Computed values

- ordered Si0.5Sn0.5 in No. 216: DFT (PBE) formation enthalpy 0.15 eV/atom